DFT results

ZnGaInO4 (space group #10), Sn_In–N_O pair, ordered alloy; PBE0; pair binding energy for (N_O-Sn_In)^• formed from N_O^× + Sn_In^• (energy cost of separating the pair) -0.63 eV; pair binding energy for (N_O-Sn_In)^× formed from N_O′ + Sn_In^• (energy cost of separating the pair) 0.56 eV
zinc-blende GaN, Mg_Ga; r²SCAN with HSE06 band edges (remark: further charges may be stable); (0/-1) charge transition level above the VBM 0.41 eV; (0/-1) charge transition level below the CBM 2.60 eV; vs measured: GaN (P63mc): defect level above the valence band 250 meV, or 0.25 eV (for Mg, acceptor, approximate), defect level below the conduction band 0.355 eV (for Mg, trap from generic Mg-related defect, not the shallow acceptor)
H-phase AlTi2C, dilute F_C; r²SCAN; ΔH_soln (at solute saturation) 1.50 eV; misfit volume ΔV -2.8 Å³ per solute atom
(11-4)-oriented In2MgSc3 surface (space group #12), outermost layer In2MgSc3, subsurface In2MgSc3; r²SCAN; outward shift δz of outer Mg atoms with respect to mid-slab 0.13 angstrom
karrooite (MgTi2O5) (space group Cmcm), Mg and Ti on each other's sites, charge: 0; r²SCAN; ΔE for site exchange of a nearby atom pair 0.48 eV
(100)-oriented RhNi2Fe surface (space group #123), outermost layer NiRh, subsurface FeNi; r²SCAN; work function 4.68 eV
(100)-oriented WRb2S4 surface (space group #62), outermost layer RbS2, subsurface S, half a plane of W and Rb, from the bulk band edges; r²SCAN+rVV10; conduction band minimum below the vacuum level 3.70 eV
(001)-oriented Sn4CaTe5 surface (space group #139), outermost layer SnTe, subsurface SnTe and CaTe, from the bulk band edges; r²SCAN+rVV10; IP 3.92 eV
Cd2Mg2TeSe3 (space group #5), Ho_Cd; r²SCAN+rVV10 with HSE06 band edges (remark: 4f levels left out); (+1/0) charge transition level above the VBM 2.35 eV; (+1/0) charge transition level below the CBM 0.04 eV
ZnMgSe2 (space group #31); r²SCAN+rVV10; volume 24.2 Å³ per atom
tetragonal SiS2 (space group #122), S_Si; r²SCAN with HSE06 band edges; number of unpaired electrons in the +2 charge state 0.00; number of unpaired electrons in the +1 charge state 1; number of unpaired electrons in the 0 charge state 0.00; number of unpaired electrons in the -1 charge state 1; number of unpaired electrons in the -2 charge state 0.00; number of unpaired electrons in the -4 charge state 0.00
ScYSe3 (space group #12); r²SCAN+rVV10 with HSE06 band edges; p-type limit of EF − EV 0.34 eV; EC − EF at the n-type dopability limit -0.59 eV
CaSnO3 (space group R-3), Cr on Sn's site; r²SCAN with HSE06 band edges; (+2/+1) charge transition level above the VBM 1.19 eV; (+2/+1) charge transition level below the CBM 3.60 eV; (+1/0) charge transition level above the VBM 1.91 eV; (+1/0) charge transition level below the CBM 2.89 eV; (0/-1) charge transition level above the VBM 2.93 eV; (0/-1) charge transition level below the CBM 1.87 eV
ZrPbO3 (space group #38); r²SCAN; shortest Zr–O bond length 2.02 angstrom; shortest Pb–O bond length 2.34 angstrom
(111)-oriented In2RhLi surface (space group #225), outermost layer Li, subsurface In; r²SCAN; work function 3.02 eV
rhombohedral AlLaO3 (space group #167), interstitial zirconium diffusion, 4+ charge state; HSE (remark: In r2SCAN a form with the displaced host atom further from the guest, or the host further rearranged, lies up to 0.5 eV below the lowest compact form); migration barrier for 3D percolation 3.19 eV